Simulation summary

We ran PET-OMat-S (machine-learned potential) on Mg2ScN (R-3m, no. 166) and found that its bulk modulus K is 60 GPa.
When CoFe4Ni3 (C2, no. 5) is calculated with PET-OMat-S (machine-learned potential), the bulk modulus K is 157 GPa.
We ran r2SCAN on ScAgSe2 (P3m1, no. 156) and found that its bulk modulus K is 63 GPa.
When Rh2Pt2Ni3Al7 (P4/mmm, no. 123) is calculated with MACE-MPA-0 (machine-learned potential), the bulk modulus K is 187 GPa.
We ran HSE06 on LiTCB (LiBC4N4) (P-43m, no. 215) and found that its bulk modulus K is 29 GPa.
We ran PBEsol on Cs6O2ClBr (Cmmm) (on the lattice of Rb6O2ClBr) and found that its bulk modulus K is 33 GPa.
When WSi (P4/nmm) is calculated with r2SCAN, the bulk modulus K is 256 GPa.
When Sc2Ag (I4/mmm, no. 139) is calculated with MACE-MPA-0 (machine-learned potential), the bulk modulus K is 54 GPa.
When SnS3 (P4/nmm) is calculated with r2SCAN, the bulk modulus K is 42 GPa.
We ran PET-OMat-S (machine-learned potential) on CaScPb6 (P4/mmm, no. 123) and found that its bulk modulus K is 43 GPa.
When AsNi2GaO6 (R3, no. 146) is calculated with PBEsol, the bulk modulus K is 202 GPa.
We ran PET-OMAD-S (machine-learned potential) on ordered Hf0.75Zr0.25Ru (Fmmm, no. 69) and found that its bulk modulus K is 193 GPa.